With PBEsol, we obtain for Nb diffusion along the coincidence interface of Cu(111) with β-Si₃N₄(0001) (matched at 9:1 surface cells, rotated by 0°, Si3N4 strained by -0.3% and -0.3%) (remark: the same calculation in r2SCAN missed its lab check; an idealized interface; may depend on the cell's width) a diffusion barrier of the Nb interstitial or interstitialcy along [1̄01] of 1.46 eV and a diffusion barrier of the Nb interstitial or interstitialcy along [12̄1] of 1.46 eV.